First-principles data

According to ωB97M-V//ωB97X-D3(BJ), gaseous SiCl(NMe3) (name: chloro(trimethylamine)silicon) (remark: not checked against measurements) has an AIE of 5.67 eV.
At the ωB97M-V//ωB97X-D3(BJ) level, dissociative ionization of gaseous HfCl₄(PH₃) into HfCl₃(PH₃) + Cl⁺ + 2 e⁻ by electron impact (remark: not checked against measurements) shows a thermochemical threshold Eth(0 K) of 18.07 eV.
According to PBEsol ΔSCF on r2SCAN+rVV10 geometries, a C atom (bonded to 3 H and N; one of 2 alike) of intact adsorbed HNMe2 on bare Si(100), with buckled dimers (p(2×2)) (coverage 0.85 per nm²) (remark: not checked against measurements) has a core-level C 1s binding-energy shift (relative to C bonded to 3 H and N in gaseous HNMe2) of -0.02 eV.
At the RPBE + dilute-defect thermodynamics with r2SCAN vibrations level, antisite Lu on the Si sublattice in orthorhombic LuSi (Cmcm, #63) (remark: not checked against measurements) shows a log10 of the equilibrium defect site fraction (per lattice site) at 400 °C, on-stoichiometry of -30.6, a log10 ceq (per lattice site) at 400 °C, Lu-rich by 0.2 at.% of -9.0 and a log10 ceq (per lattice site) at 400 °C, Si-rich by 0.2 at.% of -44.4.
According to HSE06, V_O defect in amorphous In-Ga-Zn oxide, In/Ga/Zn = 4/1/1 (174-atom sample no. 5) (remark: a learned potential made the glass; not checked against measurements; the RPA puts such levels lower in energy; corrected for the glass's own relaxation) has a (+2/0) charge transition level below the conduction band minimum, between the most stable site of each charge state of -0.50 eV.
At the HSE06 on r2SCAN geometries level, an O atom (bonded to 2 In and 2 Ga; 3.68 Å from the defect) at an O vacancy holding one H (charge -1; as H on metal; the missing O was bonded to 3 In and 1 Zn; nearest metals In at 1.9 Å, In at 2.2 Å, In at 2.2 Å, In at 2.4 Å and Zn at 2.9 Å) in amorphous oxide with a metal composition of In:Ga:Zn = 4:2:3 (remark: such values missed their lab check; a learned potential made the glass; it may ionize in a larger cell; metals trap two of the electrons, and in HSE06 such forms are almost never as stable as charge +1) shows a NQCC C_Q for ¹⁷O of 1.81 MHz.
According to RPA@PBEsol//r2SCAN+rVV10, MeNH2 adsorbed on bare Ru(0001) (coverage 0.99 per nm², intact) (remark: this method missed its lab check) has an adsorption energy, negative when adsorption is favourable of -1.25 eV.
At the DD-PBE0 level, one Cl atom replacing one O atom in amorphous In-Zn oxide (In:Zn atomic ratio 2:1) (at an O site originally bonded to Zn at 2.07 Å, Zn at 2.10 Å, In at 2.17 Å, In at 2.32 Å) (remark: a learned potential made the glass; not checked against measurements; one site in one model; includes a lasting rearrangement of the glass) shows a (+1/-1) thermodynamic transition level below the conduction band edge of -1.34 eV.